Calculated properties

Fe4 Lu1 Th1 (space group F-43m, No. 216) / r2SCAN meta-GGA / formation enthalpy 0.01 eV/atom